First-principles data

Compound, Symmetry, Case, Theory, Result, expt.
La6BO6N3, "Cmcm, no. 63", -, r²SCAN, rigidity modulus 58 GPa; modulus of elasticity in tension 152 GPa, -
CaMn2Al10, "Fmmm, no. 69", -, r²SCAN, total magnetic moment per atom 0.4 μB/atom, -
monoclinic Fe2(SO4)3, -, transition: Curie, "HSE06 fit to orders, Monte Carlo", "TC (HSE06, energy mapping) 26 K", "Curie temperature = 28.8 K (monoclinic, L-type ferrimagnetic ordering temperature)"
BiNiSe, F-43m, -, "r²SCAN+rVV10, with independent particles", extinction coefficient k of the film at 193 nm 1.80; optical constant n of the film at a wavelength of 193 nm 1.19, -
Nb7B4C4, "Immm, no. 71", -, r²SCAN, lowest principal value of ρe-ph at 300 K from the r2SCAN functional 20.82 μΩ cm, -
YAg4Zn2, "I4/mmm, no. 139", -, r²SCAN, crystal density 8.55 g/cm^3; energy above the convex hull of competing phases 46 meV/atom; cohesive energy of the solid 2.83 eV/atom; DOS at the Fermi level 0.48 per eV per atom, -
Na2N2F, "R-3m, no. 166", -, r²SCAN, volume per atom 13 Å^3/atom, -
PbTi3N2, "P6_3/mmc, no. 194", -, r²SCAN, formation energy per atom -1.3 eV/atom, -
YGa2, P6/mmm, -, GGA-PBEsol, rigidity modulus 60 GPa; modulus of elasticity in tension 144 GPa, -
CuHg2InS4, "I-4, no. 82", -, r²SCAN, total magnetic moment per atom 0.0 μB/atom, -
Ta3Nb3Sn2, "R32, no. 155", (0001)-oriented surface, r²SCAN, work function φ 4.0 eV, -
Ac6NpO12, "R-3, no. 148", -, r²SCAN, formation energy per atom -3.6 eV/atom, -
SiTeS, P21/c, -, Boltzmann equation in r²SCAN+D4, ratio of coherence conductivity κc to total lattice thermal conductivity κL at 300 K (BTE with the r2SCAN functional) 3.10 %; mean κ_lat at T = 300 K obtained by solving the phonon Boltzmann equation with r2SCAN force constants 1.82 W/m-K; mode-averaged phonon linewidth normalized by frequency at 300 K in r2SCAN with van der Waals corrections 1.3 %; minimum principal component of κph(300 K) from the BTE at the r²SCAN level 0.67 W/m-K; r2SCAN+rVV10 anisotropy ratio (max/min) of the lattice thermal conductivity at 300 K 4.65, -
Ca2MnTiO6, "P2_1/c, no. 14", -, r²SCAN+U, B0 191 GPa, -
SrZrTeO6, "P312, no. 149", -, r²SCAN, B0 95 GPa, -
SmAuSn, "P6_3mc, no. 186", -, r²SCAN, crystal density 10.60 g/cm^3; energy above the convex hull of competing phases 34 meV/atom; DOS at the Fermi level 0.13 per eV per atom, -